Computed values

CaLuTeSe in R3m
functional: PET-OMat-S (machine-learned potential)
bulk modulus: 54 GPa

CaYS2 in P6_3/mmc
functional: DFT (PBEsol)
bulk modulus: 78 GPa

HfZr2In9 in Fmmm
functional: DFT (PBEsol)
bulk modulus: 89 GPa

Ca2MgTe2S in Immm
functional: DFT (PBEsol)
bulk modulus: 47 GPa

K2PdCl4 in P4/mmm
functional: r2SCAN meta-GGA
bulk modulus: 15 GPa

Ir10NiAg in I4/mmm
functional: PET-OMat-S (machine-learned potential)
bulk modulus: 276 GPa

Ti3Te2Se in R32
functional: optB88-vdW
bulk modulus: 96 GPa

ordered AlNb2Mo0.5W2.5 in Cm
functional: PET-MAD-S 1.6 (machine-learned potential)
bulk modulus: 191 GPa

ordered MgZn0.5Cd0.5TiO4 in Imm2
functional: PBE0
bulk modulus: 161 GPa

GaB3As2PSb in Cm
functional: DFT (PBEsol)
bulk modulus: 110 GPa

Cu2HgSnSeSTe2 in P1
functional: PET-OMAD-S (machine-learned potential)
bulk modulus: 56 GPa

Na3Tl2Br5 in C2/m
functional: PET-MAD-S 1.6 (machine-learned potential)
bulk modulus: 19 GPa

ordered Sn0.5Ge0.5Te1.25Se0.75 in P1
functional: PET-MAD-S 1.6 (machine-learned potential)
bulk modulus: 21 GPa

PbGeSi3 in R3m
functional: PET-MAD-S 1.6 (machine-learned potential)
bulk modulus: 64 GPa

AgIn2AsS2 in I-4m2
functional: MACE-MPA-0 (machine-learned potential)
bulk modulus: 51 GPa

Bi2InSe4Cl in C2/m
functional: PET-MAD-S 1.6 (machine-learned potential)
remark: doubtful: it relaxed to a cell whose proportions differ from the given one's by over 8%
bulk modulus: 25 GPa